Simulation summary

* Sr4Zn4Ge19 [I-43m]: r²SCAN formation energy from the elements -0.24 eV atom⁻¹
* hafnium oxide phosphate [Cmce]: r²SCAN formation energy from the elements -3.12 eV atom⁻¹
* Be2OsV [I4/mmm]: r²SCAN average volume per atom 10.9 Å³ per atom
* NTi3 [R-3c], (11-26) surface plane: r²SCAN workfunction 3.32 eV